PBEsol on HSE06 geometries predicts that W incorporated on the Hf sublattice in monoclinic hafnia (0 charge state, S = 1, near-C1 symmetry) has a sum of Hf atomic spin populations of 0.12 electrons, a sum of O atomic spin populations of 0.50 electrons and a sum of W atomic spin populations of 1.38 electrons. PBEsol on HSE06 geometries gives N in an interstitial position in ordered Hf<sub>0.5</sub>Zr<sub>0.5</sub>O<sub>2</sub> in Pc (spin-1/2 center of approximate C1 symmetry in the 0 charge state, polar o-phase, Hf and Zr ordered on alternate (001) planes) a sum of Hf atomic spin populations of 0.02 electrons, a sum of N atomic spin populations of 0.62 electrons, a sum of O atomic spin populations of 0.35 electrons and a sum of Zr atomic spin populations of 0.01 electrons.